First-principles data

When TmIn3 (Pm-3m) is calculated with vdW-DF3-opt2, the formation energy from the elements is -0.39 eV per atom.
Measurements on ZnBr2 (I41/acd) find a formation enthalpy of -328.7 kJ/mol (298 K). When ZnBr2 (I41/acd) is calculated with PBE (remark: it relaxed far from the starting structure), the formation energy from the elements is -0.92 eV per atom.